Simulation summary

Compound  Symmetry  System  Theory  Remark  Result
reaction MoCp2Cl2* + Zn* → MoCp2Cl* + ZnCl* on Mo(110)  -  -  optB88-vdW//rev-vdW-DF2  the same calculation in rev-vdW-DF2 missed its lab check; the barrier may be far too high, as the path may not begin at the reactant's lowest pose; DFT didn't follow the whole path  reaction barrier referenced to the separately adsorbed reactants 1.62 eV
clean silicon (100) surface with p(2×2) dimer buckling  -  band of the skeletal bend at CH2 bonded to C and N (one mode per cell) at the reacting site after the step Hf(NEtMe)4 → Hf(NEtMe)3* + NEtMe*, 1.2 nm² cell  r2SCAN+rVV10  not checked against measurements; the product may have lower forms  IR band intensity per simulation cell (electric field along the surface normal) 0.3 km/mol
HfO2  P42/nmc  Al on Hf's site  DD-RSH-CAM  this method missed its lab check  transition level (+/-) above E_v 2.27 eV; transition level (+/-) below E_c 5.08 eV
amorphous InGaZnO₄ with 6.9 OH groups/nm²  -  surface O atom (bonded to Ga, and to Si of the adsorbate; 0.3 Å below the adsorbate-free surface's top heavy atom; one of 2 alike) beside the adsorbed product of the step O-H* + O-SiH(NMe2)2* → (O)2SiH(NMe2)* + HNMe2 (earlier: SiH(NMe2)3 binds at O-H and loses NMe2 as HNMe2), coverage 0.86 per nm²  PBEsol ΔSCF on r2SCAN+rVV10 geometries  its lab check passed, but had no case like this; one small patch, and a learned potential made the glass; the surface is metastable, as it has a lower form; the product may have lower forms  BE(O 1s) relative to E_vac of the surface prior to adsorption (single-line experimental calibration) 535.60 eV; O 1s relative binding energy (substrate line set to zero) 0.95 eV